First-principles data

Within r2SCAN, ScHf$_{4}$N$_{5}$ [I4/m] is found to have a shear modulus G of 179 GPa and a Young's modulus (Y) of 439 GPa.
Ti$_{9}$Be$_{4}$C$_{9}$ [R$\bar{3}$m] was studied in r2SCAN, where its shear modulus G equals 202 GPa and its Young's modulus (Y) equals 473 GPa.